First-principles data

PtS (space group P42/m), +1.5% biaxial strain in the (001) plane by r2SCAN (remark: without LO-TO splitting) => highest zone-center phonon frequency 440 cm⁻¹
YTi2Al9 (space group P-3m1, trigonal) by LDA => formation energy -0.4 eV per atom